Computed values

Na2C3O2 in C2/c by DFT-r2SCAN -> nearest-neighbour spacing d(C–C) 1.24 angstrom, dNN(C–O) 1.26 angstrom, dNN(Na–O) 2.33 angstrom
orthorhombic NbO(PO4) by DFT-r2SCAN -> dNN(P–O) 1.52 angstrom, dNN(Nb–O) 1.89 angstrom
BaAg2SnSe3S in P1 by r2SCAN+rVV10 -> dNN(Sn–S) 2.41 angstrom, dNN(Ag–S) 2.49 angstrom, dNN(Sn–Se) 2.53 angstrom, dNN(Ag–Se) 2.56 angstrom, dNN(Ba–S) 3.34 angstrom
InMo4S8 in F-43m by DFT-r2SCAN -> dNN(Mo–S) 2.35 angstrom, dNN(In–S) 2.42 angstrom
K3InP2 in Ibam by r2SCAN+rVV10 -> dNN(In–P) 2.64 angstrom, dNN(K–P) 3.22 angstrom
orthorhombic DyMnO3 by r2SCAN+U -> dNN(Mn–O) 1.91 angstrom, dNN(Dy–O) 2.24 angstrom
Li9NS3 in Pm-3m by DFT-r2SCAN -> dNN(Li–N) 2.06 angstrom, nearest-neighbour spacing d(Li–Li) 2.37 angstrom, dNN(Li–S) 2.50 angstrom
diamond-cubic Ge in Fd-3m by DFT-r2SCAN -> nearest-neighbour spacing d(Ge–Ge) 2.46 angstrom
Mo3Te4Se2 in P3m1 by r2SCAN+rVV10 -> dNN(Mo–Se) 2.56 angstrom, dNN(Mo–Te) 2.71 angstrom
KNaTe in Pnma by r2SCAN+rVV10 -> dNN(Na–Te) 3.11 angstrom, dNN(K–Te) 3.52 angstrom
LiAlSi4O10 in P2/c by DFT-r2SCAN -> dNN(Si–O) 1.61 angstrom, dNN(Al–O) 1.74 angstrom, dNN(Li–O) 1.94 angstrom
Zn2ScSbO6 in R3 by DFT-r2SCAN -> dNN(Sb–O) 1.98 angstrom, dNN(Zn–O) 1.99 angstrom, dNN(Sc–O) 2.07 angstrom